Computed values

r2SCAN+rVV10 gives bare SrO-terminated tetragonal SrTiO$_{3}$(001) after adsorption of 2.5 HF per nm² (1.21 nm² supercell) a mean Bader charge (added F bonded to 2 Sr) of -0.85 e and a mean F-Sr bond length (added F bonded to 2 Sr) of 2.433 Å.

DFT (r2SCAN) predicts that a Ga atom (bonded to 5 O at 1.90 to 1.93 Å) in amorphous In-Ga-O with In:Ga = 1:5 (quenched structure 4, no defects) (remark: such values missed their lab check; a learned potential made the glass) has a quadrupole coupling C_Q of ⁷¹Ga of 20.1 MHz and a field-gradient asymmetry η of 0.42.

rev-vdW-DF2 predicts that the reaction H2O2* → OOH* + H* on Rh(111) precovered with 2.5 Me-amd per nm² (1.57 nm² cell, Me-amd: N,N'-dimethylacetamidinate) (remark: this method missed its lab check on clean surfaces' barriers; a reactant or product has no intact minimum; the clean surface's value is doubtful; the clean surface's cell may differ in width) has an energy of the transition state less that on the clean surface, both relative to the gas of -0.16 eV.

HISS predicts that In-site Na in zinc-blende InP (F-43m) (spin state with total moment 1 μB for defect charge -1 and 0 μB for defect charge -2) (remark: such barriers missed their lab check, and real ones can be far lower) has a classical capture barrier from the configuration-coordinate curves (electron capture at charge -1) of 0.42 eV.